PET-MAD-S 1.6 (machine-learned potential) gives Pd₅CdAs [No. 123] a ΔH_f of -0.42 eV/atom.

GGA-PBEsol gives Sn₅GeSe₆ [No. 12] a ΔH_f of -0.41 eV/atom.

r²SCAN predicts that Al₂Ga₂GeO₈ [No. 12] has a ΔH_f of -2.48 eV/atom.

optB88-vdW predicts that BaInAl [No. 139] has a ΔH_f of -0.31 eV/atom.

MS2 predicts that LaPtGe₃ [No. 107] (remark: doubtful: it includes the strain energy of another functional's geometry) has a ΔH_f of -0.82 eV/atom.

SCAN predicts that Sn₄Se₇S [No. 160] (remark: doubtful: it includes the strain energy of another functional's geometry) has a ΔH_f of -0.35 eV/atom.

LAK gives MgTiRhIn [F-43m] a ΔH_f of -0.43 eV/atom.

PET-OMat-S (machine-learned potential) predicts that Ti₆ZnAs₂ [No. 189] has a ΔH_f of -0.57 eV/atom.

r2SCAN+D4 gives LaOI [No. 129] (remark: doubtful: it includes the strain energy of another functional's geometry) a ΔH_f of -3.27 eV/atom.

GGA-PBEsol predicts that CsKLi2S2 [P4mm] has a ΔH_f of -1.24 eV/atom.

PET-MAD-S 1.6 (machine-learned potential) predicts that PdF₄ [No. 109] has a ΔH_f of -1.35 eV/atom.

LDA gives Sr₂YScNi₄Zn₂ [No. 21] a ΔH_f of -0.16 eV/atom.